Simulation summary

Q: What does r²SCAN+rVV10 give for monoclinic potassium bisulfate [P2_1/c]?
A: The calculated band gap is 6.48 eV.